{"compound": "a-SiO2 with a surface OH coverage of 4.1 per nm²", "system": "RuO4 adsorbed on a full inhibitor layer of trimethoxy(phenyl)silane (bound by SiPh(OMe)3 + H* → SiC8H11O2* + CH4O; 2.1 per nm²), less one molecule per cell,, 1.45 nm² supercell, gas pressure 10 Pa", "method": "transition-state theory on HSE06-D3(BJ)//r2SCAN+rVV10", "remark": "not checked against measurements; one patch of a glass that a learned potential made; the reference layer relaxed to a lower form; the slab has a lower form; with estimated vibrations", "log10 of the equilibrium fractional coverage by the intact molecule at 250 °C, ignoring reactions": -5.8}
{"compound": "bare Ru(0001)", "system": "aniline adsorbed, 1.01 nm² cell, gas at 10 Pa", "method": "transition-state theory on rev-vdW-DF2//r2SCAN+rVV10", "remark": "this method missed its lab check on desorption", "log10 of the equilibrium fractional coverage by the intact molecule at 250 °C, ignoring reactions": 0.0}
{"compound": "bare Cu(111)", "system": "bis(ethylcyclopentadienyl)ruthenium adsorbed on a full inhibitor layer of benzenethiol (bound by PhSH → C6H5S* + ½ H2; 5.4 per nm²), less one molecule per cell,, 1.48 nm² cell, gas at 10 Pa", "method": "transition-state theory on optB88-vdW//r2SCAN+rVV10", "remark": "not checked against measurements; with estimated vibrations", "log10 of the equilibrium fractional coverage by the intact molecule at 250 °C, ignoring reactions": -8.0}
{"compound": "clean (110) facet of W", "system": "bis(tert-butylimido)bis(dimethylamido)molybdenum adsorbed on a full inhibitor layer of butanal (bound by butanal → C4H7O* + ½ H2; 4.0 per nm²), less one molecule per cell,, 1.48 nm² supercell, gas pressure 10 Pa", "method": "transition-state theory on rev-vdW-DF2//r2SCAN+rVV10", "remark": "not checked against measurements; with estimated vibrations", "log10 of the equilibrium fractional coverage by the intact molecule at 250 °C, ignoring reactions": -8.2}
{"compound": "clean (110) facet of Mo", "system": "MoO2Cl2 adsorbed on a full inhibitor layer of (dimethylamino)trimethylsilane (bound by SiMe3(NMe2) → SiC5H14N* + ½ H2; 2.0 per nm²), less one molecule per cell,, 1.54 nm² supercell, gas pressure 10 Pa", "method": "transition-state theory on rev-vdW-DF2//r2SCAN+rVV10", "remark": "not checked against measurements; with estimated vibrations", "log10 of the equilibrium fractional coverage by the intact molecule at 400 °C, ignoring reactions": 0.0}
{"compound": "bare TiN(100)", "system": "bis(tert-butylimido)bis(dimethylamido)molybdenum adsorbed on a full inhibitor layer of pyridine (bound by pyridine → C5H4N* + ½ H2; 4.5 per nm²), 1.78 nm² cell, gas at 10 Pa", "method": "transition-state theory on rev-vdW-DF2//r2SCAN+rVV10", "remark": "not checked against measurements; with estimated vibrations", "log10 of the equilibrium fractional coverage by the intact molecule at 250 °C, ignoring reactions": -10.9}
{"compound": "a-Al2O3 with a surface OH coverage of 7.2 per nm²", "system": "tricarbonyl(cycloheptatriene)molybdenum adsorbed on a full inhibitor layer of ethanol (bound by EtOH + OH* → C2H5O* + H2O; 5.4 per nm²), 1.11 nm² supercell, gas pressure 10 Pa", "method": "transition-state theory on optB88-vdW//r2SCAN+rVV10", "remark": "not checked against measurements; one patch of a glass that a learned potential made; the slab has a lower form; with estimated vibrations", "log10 of the equilibrium fractional coverage by the intact molecule at 250 °C, ignoring reactions": -6.6}
{"compound": "amorphous Si3N4 with 4.3 NH2 and 4.3 NH per nm²", "system": "WCl5 adsorbed on a full inhibitor layer of acetic acid (bound by AcOH + NH2* → C2H3O2* + NH3; 4.3 per nm²), less one molecule per cell,, 1.16 nm² cell, gas at 10 Pa", "method": "transition-state theory on r2SCAN+rVV10", "remark": "not checked against measurements; one patch of a glass that a learned potential made; the slab has a lower form; with estimated vibrations", "log10 of the equilibrium fractional coverage by the intact molecule at 400 °C, ignoring reactions": -4.2}